[DFT (LDA)] Ni2OSBr2 (Pmm2, #25), P = 3 GPa: volume = 16.3 Å³ per atom
[DFT-PBEsol] In2Ga2SSe3, sheet, +1.5% biaxial strain in its plane (remark: doubtful): electron affinity = 4.42 eV
[DFT-PBE] Ta2Hf2CN3 (P-6m2, #187): density of states within about 0.2 eV of the Fermi level = 0.332 states/eV per atom
[GLLB-SC] GaAlN2 (P3m1, #156): calculated band gap = 4.31 eV
[DFT-PBEsol] Ag2Sc2TeSe3 (Fmm2, #42): volume = 27.9 Å³ per atom
[GW (G0W0 from PBE)] Si2GeSn (P-4m2), -2% uniaxial strain along [001]: calculated smallest direct gap = 0.523 eV
[PBE+D3(BJ)] WMoS4 (P-6m2): lowest optical phonon at the zone centre (negative if imaginary) = 32.74 cm⁻¹
[revPBE] GeWTe8 (P422, #89) (remark: doubtful: it includes the strain energy of another functional's geometry): formation energy = 0.14 eV per atom
[PBEsol+D3(BJ)] Ge3N4 (P63/m, #176), P = 20 GPa: calculated band gap = 3.13 eV
[PBE+D3(BJ)] HfPtS2Se2 (P2/m) (remark: without LO-TO splitting): highest zone-center phonon frequency = 320 cm⁻¹
[DFT-PBEsol] In4Te5O (Cm, #8): lowest optical phonon at the zone centre (negative if imaginary) = 15.17 cm⁻¹
[DFT-PBEsol] Hf3Zr2C4N (Cm, #8), under biaxial strain of -3% in the (100) plane, other dimensions fixed: mean distance to the nearest neighbour = 2.237 Å, shortest distance from Zr to its first shell of neighbours = 2.245 Å, longest distance from Zr to its first shell of neighbours = 2.303 Å
[DFT-PBE] NiAgCu4 (Cm, #8): volume = 12.8 Å³ per atom
[DFT-PBEsol] Sr2HfZrO6 (Pmm2, #25): mean electron effective mass = 0.58 electron masses
[PET-OMat-S (machine-learned potential)] Re3Mn3Pt2 (P-6m2, #187): formation energy = -0.14 eV per atom
[PET-OMat-S (machine-learned potential)] RuV2NbO8 (C2/m): lowest optical phonon at the zone centre (negative if imaginary) = -187.4 cm⁻¹
[DFT (LDA)] Ta2Re2S7Se (P3m1, #156): density of states within about 0.4 eV of the Fermi level = 0.708 states/eV per atom, largest spin moment on one atom = 0.000 μB
[PET-OMat-S (machine-learned potential)] Ta2AgAl (Pmmm) (remark: without LO-TO splitting): highest zone-center phonon frequency = 296 cm⁻¹
[DFT-PBE] Hf2S2SeTe, isolated sheet, under an in-plane biaxial strain of +1.2%: ionization potential = 4.90 eV
[DFT-PBE] AlB3P4 (P-43m, #215), +1.5% uniaxial deformation along [111]: mean electron effective mass = 0.38 electron masses
[DFT-PBE] Sr2RuSnO6 (C2/m, #12), +0.5% uniaxial deformation along [100]: net magnetic moment = 0.20 μB per atom
[rev-vdW-DF2] MoReSe4 (P-6m2): net magnetic moment = 0.06 μB per atom
[DFT (LDA)] LiIrSc2 (Fm-3m, #225): density of states within about 0.2 eV of the Fermi level = 0.623 states/eV per atom, mean Fermi velocity = 4.062 10⁵ m/s
[DFT-r2SCAN] Mo2S3Se, isolated sheet (remark: doubtful): electron affinity = 4.09 eV
[DFT-PBE] Cs2TaNbO6 (P4/mmm): calculated band gap = 1.39 eV
[rev-vdW-DF2] Mn2Sb2Te5 (P-3m1, #164), FM spin arrangement: net magnetic moment = 1.08 μB per atom
[DFT-PBE] Ti3CN2 (Immm): density = 5.197 g/cm³, mean distance to the nearest neighbour = 2.129 Å, lattice constant a = 3.023 Å, lattice constant b = 4.269 Å, lattice constant c = 9.092 Å, mean distance from the Ti site to its 6 nearest neighbours = 2.138 Å
[DFT-PBEsol] MgCdSSe (R3m, #160): bulk modulus = 74 GPa
[MS2] HfPtSi (F-43m, #216), under biaxial strain of +2% in the (110) plane, other dimensions fixed: calculated smallest direct gap = 1.984 eV
[HSE03] NaBr (Fm-3m, #225), with the lattice vectors of AgBr: calculated smallest direct gap = 5.668 eV [measured: unstrained NaBr (NaCl structure, Fm-3m): band gap = 7.5 eV]
[SevenNet-l3i5 (machine-learned potential)] RuOS (Pmn21), -1.6% biaxial strain in the (001) plane (remark: doubtful: it relaxed to a cell whose proportions differ from the given one's by over 8%): energy relative to the unstrained cell = 2.659 meV/atom, mean in-plane stress, positive in tension = -1.914 GPa
[HSE06@PBE] Cd5Se2Te3 (Cm): calculated band gap = 1.07 eV [measured: CdSe0.4Te0.6 (alloy): band gap = 1.32 eV (minimum of gap versus composition)]